Computed values

[HSE] orthorhombic CsNaTiF₆ (space group Pbcm, orthorhombic): theoretical min. direct gap = 7.06 eV, theoretical band gap in the presence of spin-orbit coupling = 7.05 eV
[r²SCAN] cubic TiVWIr (space group F4̄3m, cubic): mean atoms-in-molecules (AIM) basin volume for Ti = 8.8 Å3, mean atoms-in-molecules (AIM) basin volume for V = 9.6 Å3, mean atoms-in-molecules (AIM) basin volume for W = 18.2 Å3, mean atoms-in-molecules (AIM) basin volume for Ir = 21.5 Å3
[r²SCAN] tetragonal La₂CoGa₇ (space group P4̄m2, tetragonal): DOS at EF = 0.32 per eV per atom
[r2SCAN shifted to the HSE06 gap] Na2Ta2(P2O7)3 (space group P63/m): n⊥c (λ = 589 nm) = 1.67, c-axis refractive index at 589 nm = 1.62
[r²SCAN] tetragonal DyNi₁₀Si₂ (space group P4/nmm, tetragonal): resistivity–mean free path product along the worst axis = 21.9 ×10⁻¹⁶ Ω m²
[r²SCAN] tetragonal Ba₂Cu₂Cm₂Ti₂O₁₁ (space group P4/mmm, tetragonal): formation enthalpy = -2.87 eV per atom
[r²SCAN] orthorhombic TaNb₁₂Bi₃ (space group Pmmm, orthorhombic): lightness (L*) = 81, CIELAB a* = 1, CIELAB b* (+ yellow, − blue) = 1, CIELAB chroma = 2
[r²SCAN] rhombohedral Ce₂Co₁₅Al₂ (space group R3̄m, rhombohedral): mean atoms-in-molecules (AIM) basin volume for Ce = 18.2 Å3, mean atoms-in-molecules (AIM) basin volume for Co = 13.1 Å3, mean atoms-in-molecules (AIM) basin volume for Al = 7.3 Å3